Simulation summary

A (100)-oriented film of YNi2Zn4 (roughly 10 angstroms thick, using the ordered phase's crystallographic axes) was studied in HSE06, where its theoretical band gap equals 0.0 eV.
Within HSE06, a Cu2In2Sb(100) slab (C2/m, no. 12) (film thickness 8.6 Å) is found to have a density of states within about 0.2 eV of the Fermi level of 0.429 states/eV per atom.
Within r²SCAN, As_Te (site 2 of 2) in ordered GeSe0.5Te0.5 (Cm, no. 8) (25% As doping) (remark: doubtful: the cells may differ in a second way, such as a distortion that only some of them made, so their differences needn't come from the stated change) is found to have a lattice constant a of 6.896 Å, a lattice constant b of 3.958 Å, a lattice constant c of 14.66 Å, a mean distance from the doped site to its 6 nearest neighbours of 2.807 Å and a change in volume per atom of -4.326 %.
Within HSE06, a Ca3MgIn(001) slab (Cmcm, no. 63) (film thickness 5.4 Å) is found to have a work function of 2.9 eV.
Within r2SCAN-L, ordered Zr0.5Ti0.5MoC2 (C2/m, no. 12) (remark: doubtful: it includes the strain energy of another functional's geometry) is found to have an energy of formation of -0.5 eV/atom.
Pb substituting for Al in Ga3AlP3As (Pmm2) (1 in 4) was studied in optB86b-vdW, where its theoretical widest gap near the Fermi level equals 0.585 eV and its theoretical gap between filled and empty levels equals 0.000 eV.
a Pd3Au4Cu(010) slab (C2/m, no. 12) (film thickness 10.0 Å) was studied in LDA, where its work function equals 5.4 eV.
Within GGA-PBEsol, Sb substituting for C (site 1 of 3) in Cu2C3S3 (P-1) (1 in 12) is found to have a density of states within about 0.4 eV of the Fermi level of 0.275 states/eV per atom.